Simulation summary

compound & space group & theory & plasma energy ħω_p [eV] & RMS Fermi velocity [×10⁵ m/s] & ρ$_{0λ}$ product [×10⁻¹⁶ Ω m²] & lowest plasma frequency ω$_p$ [eV] & maximum plasma energy ħω_p [eV] & electrical resistivity times electron mean free path (ρ·λ) for transport along the best axis [×10⁻¹⁶ Ω m²] \\
\hline
Ba$_2$AgIn & P2$_1$/m & DFT-r2SCAN & 1.03 & 2.85 & 154 & 0.59 & 1.42 & 89.1 \\